{"formula": "pristine (001) facet of m-HfO2", "case": "F atom (bonded to Mo; F-Mo 1.84 Å) of intact adsorbed MoF6, coverage 0.95 per nm²", "xc": "r2SCAN ΔSCF on r2SCAN+rVV10 geometries", "remark": "its lab check passed, but had no case like this; the surface is metastable, as it has a lower form; partly dissociated, with a bond stretched by over 18%; at best metastable, as a reacted form is lower; a bond of the surface opens; less sure, as electrons probably drifted into a level that the hole pulls down", "F 1s BE (vs. E_vac of the adsorbate-free surface, one-point calibration to experiment) [eV]": 690.58}
{"formula": "bare, unpassivated (101) surface of the anatase polymorph of TiO2", "case": "F atom (in F3Si; bonded to Si; one of 2 alike) of reacted SiF4 (split into F3Si (on O and Ti) and F (on Ti)), coverage 0.86 per nm²", "xc": "HSE06 ΔSCF on r2SCAN+rVV10 geometries", "remark": "its lab check passed, but had no case like this; other products may be lower", "F 1s BE (vs. E_vac of the adsorbate-free surface, one-point calibration to experiment) [eV]": 692.52}
{"formula": "AlN(0001) with a 3:4 ratio of adsorbed F to top-layer Al", "case": "surface F atom (bonded to Al, and to Ga of the adsorbate; 0.1 Å below the adsorbate-free surface's top heavy atom) beside intact adsorbed GaMe3, coverage 1.00 per nm²", "xc": "PBEsol ΔSCF on r2SCAN+rVV10 geometries", "remark": "its lab check passed, but had no case like this; the slab has an unscreened polarization field; the slab's own field lowers the top's lines by roughly 0.55 eV against the substrate's; at best metastable, as a reacted form is lower; a bond of the surface opens", "F 1s BE (vs. E_vac of the adsorbate-free surface, one-point calibration to experiment) [eV]": 692.10}
{"formula": "hydroxylated α-Al2O3(1-102), with 4.1 terminal OH and 4.1 bridging OH per nm²", "case": "F atom (bonded to Al of the surface; accepting 2 H bonds from O) of reacted HF (split into F (on Al) and H (on O)), coverage 0.82 per nm²", "xc": "PBEsol ΔSCF on r2SCAN+rVV10 geometries", "remark": "its lab check passed, but had no case like this; other products may be lower", "F 1s BE (vs. E_vac of the adsorbate-free surface, one-point calibration to experiment) [eV]": 689.87}